Computed values

Crystal  Symmetry  Theory  Remark  Result
monoclinic YLaGe₂O₇  #5  GGA-PBEsol  doubtful  directionally averaged hole effective mass (harmonic mean) 1.904 m0
Si2SeS3  C2  GGA-PBEsol  -  directionally averaged hole effective mass (harmonic mean) 1.092 m0; E_mix (ref. SiS₂ and SiSe₂, both I-42d) 4.557 meV atom⁻¹